DFT results

Within r2SCAN+rVV10, La5Ge2P2 (space group Cmce) is found to have a unscreened plasma energy of free electrons of 1.85 eV, a least unscreened plasma energy over polarisations of 1.61 eV, a lowest plasmon of 13.98 eV, a sunlight absorbed by an opaque piece of 56 %, a daylight through a 10 nm film of 37 % and a width of hyperbolic range of 0.00 eV.

K5UO6 (space group C2/m) was studied in r2SCAN shifted to the HSE06 gap, where its refractive index at 589 nm (along b) equals 1.81, its refractive index at 589 nm (at 4° from a) equals 1.82 and its refractive index at 589 nm (nearly perpendicular to the ab plane) equals 2.32.